DFT results

Within DFT-r2SCAN, orthorhombic Ba$_2$NbMoN$_5$ (Cmc2$_1$, No. 36) is found to have an electron occupation of the 2p subshell per nitrogen atom of 4.2 and a band center ε_2p − E$_{VBM}$ of occupied N states of -2.11 eV.

Within r2SCAN+U, orthorhombic BaGd$_2$NiO$_5$ (Immm, No. 71) is found to have an electron occupation of the 5p subshell per barium atom of 5.9, a band center ε_5p − E$_{VBM}$ of occupied Ba states of -11.86 eV, an electron occupation of the 5d subshell per gadolinium atom of 1.3, a band center ε_5d − E$_{VBM}$ of occupied Gd states of -2.97 eV, an electron occupation of the 4f subshell per gadolinium atom of 7.1 and a band center ε_4f − E$_{VBM}$ of occupied Gd states of -2.85 eV.

hexagonal Zr$_7$Pd$_3$ (P6$_3$mc, No. 186) was studied in DFT-r2SCAN, where its electron occupation of the 4d subshell per zirconium atom equals 3.0, its centroid of the occupied Zr 4d PDOS (E$_F$ = 0) equals -1.53 eV, its electron occupation of the 4d subshell per palladium atom equals 9.1 and its centroid of the occupied Pd 4d PDOS (E$_F$ = 0) equals -4.16 eV.

Within r2SCAN+rVV10, monoclinic C$_{12}$H$_{16}$Cl$_2$CuN$_8$ (C2/c, No. 15) is found to have an electron occupation of the 3d subshell per copper atom of 9.3, a band center ε_3d − E$_{VBM}$ of occupied Cu states of -2.13 eV, an electron occupation of the 2p subshell per carbon atom of 2.9, a band center ε_2p − E$_{VBM}$ of occupied C states of -4.66 eV, an electron occupation of the 2p subshell per nitrogen atom of 3.4 and a band center ε_2p − E$_{VBM}$ of occupied N states of -5.48 eV.

Ca5Rh2Zn5 (C2/m) was studied in DFT-r2SCAN, where its electron occupation of the 4d subshell per rhodium atom equals 9.0, its centroid of the occupied Rh 4d PDOS (E$_F$ = 0) equals -2.00 eV, its electron occupation of the 3d subshell per zinc atom equals 10 and its centroid of the occupied Zn 3d PDOS (E$_F$ = 0) equals -7.32 eV.

Within r2SCAN+rVV10, monoclinic C$_7$H$_3$NO$_4$Pb (P2$_1$/c, No. 14) is found to have an electron occupation of the 6s subshell per lead atom of 1.9, a band center ε_6s − E$_{VBM}$ of occupied Pb states of -5.10 eV, an electron occupation of the 6p subshell per lead atom of 1.0, a band center ε_6p − E$_{VBM}$ of occupied Pb states of -2.96 eV, an electron occupation of the 2p subshell per carbon atom of 2.5 and a band center ε_2p − E$_{VBM}$ of occupied C states of -5.37 eV.

Within DFT-r2SCAN, tetragonal Ba$_2$Mg$_3$ZnSn$_4$ (P-4m2, No. 115) is found to have an electron occupation of the 5p subshell per barium atom of 6.0, a centroid of the occupied Ba 5p PDOS (E$_F$ = 0) of -14.05 eV, an electron occupation of the 3d subshell per zinc atom of 10, a centroid of the occupied Zn 3d PDOS (E$_F$ = 0) of -7.42 eV, an electron occupation of the 5s subshell per tin atom of 1.7 and a centroid of the occupied Sn 5s PDOS (E$_F$ = 0) of -7.29 eV.

Pd2Se (C2/c) was studied in DFT-r2SCAN, where its electron occupation of the 4d subshell per palladium atom equals 9.2, its centroid of the occupied Pd 4d PDOS (E$_F$ = 0) equals -2.80 eV, its electron occupation of the 4p subshell per selenium atom equals 4.2 and its centroid of the occupied Se 4p PDOS (E$_F$ = 0) equals -4.70 eV.

Within r2SCAN+rVV10, orthorhombic RbH$_2$SBr (Pmma, No. 51) is found to have an electron occupation of the 4p subshell per rubidium atom of 6.0, a band center ε_4p − E$_{VBM}$ of occupied Rb states of -9.13 eV, an electron occupation of the 1s subshell per hydrogen atom of 0.6, a band center ε_1s − E$_{VBM}$ of occupied H states of -4.75 eV, an electron occupation of the 3p subshell per sulfur atom of 4.5 and an electron occupation of the 4p subshell per bromine atom of 5.7.

tetragonal Y$_4$SbSe$_3$ (I4/mmm, No. 139) was studied in r2SCAN+rVV10, where its electron occupation of the 4d subshell per yttrium atom equals 2.1, its electron occupation of the 5s subshell per antimony atom equals 1.4, its centroid of the occupied Sb 5s PDOS (E$_F$ = 0) equals -10.42 eV, its electron occupation of the 5p subshell per antimony atom equals 3.9, its centroid of the occupied Sb 5p PDOS (E$_F$ = 0) equals -3.37 eV and its electron occupation of the 4p subshell per selenium atom equals 4.6.

Within DFT-r2SCAN, monoclinic Ti$_6$Rh$_2$Al (C2/m, No. 12) is found to have an electron occupation of the 3d subshell per titanium atom of 2.9, a centroid of the occupied Ti 3d PDOS (E$_F$ = 0) of -1.42 eV, an electron occupation of the 4d subshell per rhodium atom of 8.3, a centroid of the occupied Rh 4d PDOS (E$_F$ = 0) of -3.28 eV, an electron occupation of the 3p subshell per aluminum atom of 2.5 and a centroid of the occupied Al 3p PDOS (E$_F$ = 0) of -2.96 eV.

Within DFT-r2SCAN, trigonal Ba$_3$Sc$_2$ZrO$_9$ (P-3m1, No. 164) is found to have an electron occupation of the 2p subshell per oxygen atom of 5.0 and a centroid of the occupied O 2p PDOS (E$_F$ = 0) of -1.53 eV.